First-principles data

transition-state theory on ωB97M-V//r2SCAN+rVV10 run on amorphous HfO2 with 6.7×10¹⁴ OH/cm², H2O adsorbed on a full inhibitor layer of 1-hexyne (bound by BuCCH + OH* → C6H9* + H2O; 5.0 per nm²), A = 1.19 nm² per cell (remark: r2SCAN+rVV10 missed its lab check on layers' densities and losses; one patch of a glass that a learned potential made; the reference surface relaxed to a lower form) finished: Arrhenius activation energy of molecular desorption at 250 °C = 0.81 eV, log10 of the rate coefficient for molecular desorption in s⁻¹ at 150 °C = 6.9, log10 of the rate coefficient for molecular desorption in s⁻¹ at 250 °C = 8.8, log10 of the rate coefficient for molecular desorption in s⁻¹ at 350 °C = 10.1, log10 of the rate coefficient for molecular desorption in s⁻¹ at 450 °C = 10.9
transition-state theory on r2SCAN+rVV10 run on bare Ru(0001) surface, bis(ethylcyclopentadienyl)ruthenium adsorbed on a full inhibitor layer of phenylphosphonic acid (bound by PhPO3H2 → PC6H6O3* + ½ H2; 1.9 per nm²), A = 1.57 nm² per cell (remark: not checked against measurements; with estimated vibrations) finished: Arrhenius activation energy of molecular desorption at 250 °C = 1.13 eV, log10 of the attempt frequency for molecular desorption in s⁻¹ at 250 °C = 18.2, log10 of the rate coefficient for molecular desorption in s⁻¹ at 150 °C = 4.7, log10 of the rate coefficient for molecular desorption in s⁻¹ at 250 °C = 7.3, log10 of the rate coefficient for molecular desorption in s⁻¹ at 350 °C = 9.1
transition-state theory on rev-vdW-DF2//r2SCAN+rVV10 run on bare W(110) surface, MoCl5 adsorbed on a full inhibitor layer of phenol (bound by phenol → C6H5O* + ½ H2; 2.7 per nm²), A = 1.48 nm² per cell (remark: not checked against measurements; with estimated vibrations) finished: Arrhenius activation energy of molecular desorption at 400 °C = 1.58 eV, log10 of the rate coefficient for molecular desorption in s⁻¹ at 250 °C = 3.4, log10 of the rate coefficient for molecular desorption in s⁻¹ at 400 °C = 6.8, log10 of the rate coefficient for molecular desorption in s⁻¹ at 550 °C = 9.0
transition-state theory on HSE06-D3(BJ)//r2SCAN+rVV10 run on methylated amorphous SiO2 as a model for SiOCH, with 2.8 Si–CH3 nm⁻² and 1.4 OH nm⁻², bis(N,N'-diisopropylacetamidinato)cobalt adsorbed, A = 1.45 nm² per cell (remark: not checked against measurements; one patch of a glass that a learned potential made; the slab may have a lower form) finished: Arrhenius activation energy of molecular desorption at 250 °C = 1.11 eV, log10 of the rate coefficient for molecular desorption in s⁻¹ at 150 °C = 7.0, log10 of the rate coefficient for molecular desorption in s⁻¹ at 250 °C = 9.5, log10 of the rate coefficient for molecular desorption in s⁻¹ at 350 °C = 11.2, log10 of the rate coefficient for molecular desorption in s⁻¹ at 450 °C = 12.4